Calculated properties

[HISS] C (space group Fd3̄m, no. 227), substitutional indium impurity (In_C), spin magnetic moments of 2 and 1 μB in charge states +1 and 0, respectively (remark: this method missed its lab check): trap level Et − Ev (+1/0) = 0.92 eV, trap depth Ec − Et (+1/0) = 5.10 eV
[PBEsol] wurtzite AlN with Zr on 6.25% of the cation sites and compensating vacancies on 2.08% of the cation sites, (0001) film at -2% biaxial strain, one quasi-random Al44Zr3N48 cell, uniform polarization reversal through the layered hexagonal structure (remark: the same calculation in r2SCAN+rVV10 missed its lab check; real films switch at far lower fields): forward intrinsic coercive field (maximum-slope estimate from the switching path) = 35.4 MV/cm, homogeneous-switching coercive field from the path's steepest slope, backward = 35.4 MV/cm
[DD-PBE0 on HSE06 geometries] m-HfO₂, silver at the hafnium position (Ag_Hf), charge 0, spin 1/2, about C1 symmetry, nucleus: Hf with 7 O at 2.04 to 2.25 Å, 3.48 Å from the atom with the most spin: spin-up minus spin-down electron count in the atom's Voronoi cell = -0.001 electrons
[rev-vdW-DF2 with HSE06 band edges] ordered Ga₀.₁₂₅Al₀.₈₇₅N (space group Cm, no. 8), vanadium at the gallium position, chemically ordered alloy, elemental reservoirs (Δμi = 0 for all species) (remark: not checked against measurements): formation energy with the Fermi level at midgap = 0.45 eV, lowest-formation-energy charge state at midgap = 1 e
[r2SCAN on HSE06 geometries] α-Al₂O₃ (space group R3̄c, no. 167), calcium–yttrium defect pair (Ca_Al–Y_Al), charge 0, spin 1/2, about C1 symmetry, nucleus: Al with 6 O at 1.85 to 1.98 Å, 1.87 Å from the atom with the most spin (remark: the isotropic part lacks core polarization): isotropic hyperfine parameter a for ²⁷Al = -14.7 MHz, b(²⁷Al) = (A∥ − A_iso)/2 = 0.65 MHz
[PBEsol on rescaled r2SCAN geometries] TiAl (space group P4/mmm), free-standing 1.01 nm diameter [100] nanowire, indices of the four-atom cell, 20 atoms per repeat, as Al10Ti10: max. site magnetic moment = 0.96 μB, minimum local magnetic moment (negative if antiparallel to the largest) = -0.72 μB, sum of local magnetic moments per 20-atom cell = 2.77 μB
[HSE06] amorphous InGaZn₄O₇ with an amorphous Al₂O₃ overlayer, Zn atom (bonded to 3 O at 1.86 to 1.93 Å; 2.6 Å from the defect's centre; 1.1 Å into the amorphous InGaZn4O7 from the interface) at an O vacancy (charge +2; 2.2 Å into the amorphous InGaZn4O7 from the interface) in a stack (remark: one small model of the interface): ground-state Zn partial charge from intrinsic atomic orbitals = 1.50 e
[harmonic transition-state theory on optB88-vdW//rev-vdW-DF2] reaction TaCp(NH)(CO)* → TaCp(NH)* + CO* on N-terminated ε-TaN(10-11) (remark: the same calculation in rev-vdW-DF2 missed its lab check on barriers): log10(kf/s⁻¹) at 200 °C = 2.3, log10(kf/s⁻¹) at 300 °C = 4.3, log10(kf/s⁻¹) at 400 °C = 5.7, common logarithm of the rate constant of the back reaction in s⁻¹ per site, at 300 °C and unit coverages = 7.8
[DD-r2SCAN] 4H-SiC, nitrogen–nitrogen defect pair (N_C–Nᵢ), at the h site of C, total magnetic moment 1 μ_B for q = +1 and 0 μ_B for q = 0, metastable configuration for q = +1: mass-weighted lattice relaxation ΔQ between the +1 and 0 charge states = 0.90 amu^½ Å, largest atom displacement on changing charge state, +1/0 = 0.10 angstrom
[RPBE//rev-vdW-DF2] reaction 5 MoOCl4(g) + 26 SiH2I2(g) → Mo5Si3(s) + 5 SiCl4(g) + 13 SiI4(g) + 5 SiO(g) + 26 H2(g) (remark: this method missed its lab check, putting depositions too far uphill): reaction energy without zero-point or thermal corrections = -4.95 eV, reaction free energy at 200 °C with each gas at 1 bar = -13.24 eV, reaction free energy at 300 °C with each gas at 1 bar = -14.77 eV, reaction free energy at 400 °C with each gas at 1 bar = -16.32 eV
[r2SCAN+rVV10 with HSE06 band edges] BiSbTe₃ (space group P2/m, no. 10), gold at the bismuth position (Au_Bi), chemically ordered alloy, elemental reservoirs (Δμi = 0 for all species) (remark: an unsure finite-size correction; not checked against measurements): formation energy with the Fermi level at midgap = 0.76 eV, lowest-formation-energy charge state at midgap = -2 e
[DD-RSH-CAM] luzonite Ga₀.₇₅Al₀.₂₅As, iron at the aluminum position (Fe_Al), ordered alloy (remark: less sure for a partly filled d or f shell; this method missed its lab check): trap level Et − Ev (0/−1) = 0.52 eV, trap depth Ec − Et (0/−1) = 1.37 eV
[rev-vdW-DF2] O* on Cu(111), least tightly bound of 5 adsorbed O per cell (9.9 per nm²), on its energetically most favorable site, with the others kept on the surface (remark: the layer reconstructs the surface, and other reconstructions may be lower; metastable, as a structure with a displaced host atom lies over 1 eV lower): O local vibrational mode (LVM) frequency, lowest of three, host frozen = 259 1/cm, middle of three vibrational eigenfrequencies with only the O atom free to move = 418 1/cm, highest of three vibrational eigenfrequencies with only the O atom free to move = 571 1/cm
[HSE06] alpha-quartz GeO₂ (space group P3₁21, no. 152), interstitial arsenic diffusion, path: the lowest for long-range travel, charge -1 (remark: not checked against measurements): migration barrier = 1.39 eV
[rev-vdW-DF2 on r2SCAN+rVV10 geometries] one Ne atom on free-standing monolayer 1H-MoS₂ with a double S vacancy spanning both faces at minimum separation (remark: r2SCAN+rVV10 missed its lab check on the few such cases measured): E(physisorbed system) − E(clean surface) − E(free adsorbate) = -0.052 eV
[LAK on r2SCAN geometries] a-InGaZnO (In:Ga:Zn = 2:1:3), O atom (bonded to 1 In and 3 Zn; 2.91 Å from the defect) at an O vacancy holding one H (charge +1; as H on metal; the missing O was bonded to 3 In and 1 Zn; nearest metals In at 2.0 Å, Zn at 2.3 Å, In at 2.4 Å, In at 2.5 Å and Zn at 2.8 Å) (remark: such values missed their lab check; a learned potential made the glass): oxygen-17 quadrupolar coupling C_Q = 2.49 MHz
[LAK on r2SCAN geometries] amorphous In-Ga-Zn oxide (In:Ga:Zn = 2:1:1), O atom (bonded to 2 In and 1 Ga; 2.74 Å from the defect) at an O vacancy with one H 3.1 Å away (charge -1; as H on metal; the missing O was bonded to 1 Ga and 2 Zn; the metals nearest to the vacant site are Zn at 1.6 Å, Ga at 1.6 Å, Zn at 2.2 Å, Zn at 2.6 Å and In at 3.3 Å) (remark: such values missed their lab check; a learned potential made the glass; the structure isn't a minimum in HSE06; it may ionize in a larger cell; metals trap two of the electrons, and in HSE06 such forms are almost never as stable as charge +1): oxygen-17 quadrupolar coupling C_Q = 5.76 MHz
[ωB97X-D3(BJ)] gas-phase protolysis ScCp3 + CH3OH → Sc(CH3O)Cp2 + CpH: molar activation entropy from infinitely separated reactants along the singlet reaction path at 1 bar and 298 K = -161.8 J/(mol K), ΔE_ZPE (singlet TS minus separated reactants) = -9.3 kJ mol⁻¹
[r2SCAN ΔSCF on r2SCAN+rVV10 geometries] bare Pd(111), C atom (bonded to 3 H and N; one of 8 alike) of intact adsorbed Hf(NMe2)4, coverage 0.95 per nm² (remark: its lab check passed, but had no case like this): C 1s BE (vs. EF, one-point calibration to experiment) = 284.80 eV
[r2SCAN+rVV10] rock salt Al0.67Sc0.33N with As on 2.08% of the anion sites, fully relaxed Al₃₂Sc₁₆N₄₇As supercell, one special quasi-random structure (remark: not checked against measurements): unit-cell edge length a = 4.245 angstrom
[DLPNO-CCSD(T)/CBS//B3LYP-D4 plus ωB97M-V/SMD solvation] Si-Si cleavage reaction between F⁻(aq) and the Si(OH)₃-SiH₂F cluster model of silicon, 1 M etchant, 3 more waters treated explicitly, associative channel, distinct from the lowest-lying path found (remark: this method missed its lab check): Gibbs free energy barrier at 25 °C (largest rise from the reactants or any preceding minimum) = 56.6 kJ mol⁻¹
[rev-vdW-DF2] Si* on Rh(110), Si at 1.6 at./nm², strongest binding site: maximum host-atom displacement = 0.12 angstrom, deformation energy E_def of the host lattice = 0.15 eV
[r²SCAN] nitrogen incorporated in place of oxygen in an amorphous Ga-Zn-O network (Ga-to-Zn ratio of 1 to 1), mean across sites (remark: a learned potential made the glass; not checked against measurements, and a related check on crystals missed; a single hole may be bound too weakly): effective U of the defect = 0.65 eV
[RPBE on rescaled rev-vdW-DF2 geometries] oxygen in-diffusion at the Ni-terminated δ-Ni₂Si(100) surface, axis order b < a < c, 1.9 nm⁻² of O, most stable site (depth ≤ 2.15 Å) to most stable site (depth 2.15–4.3 Å) (remark: not checked against measurements; a whole plane shifted sideways, so it may depend on the slab's size; a lower route may have been missed; not the effective barrier, as the route passes a lower minimum that would trap the atom): ETS − EIS without zero-point energy = 1.39 eV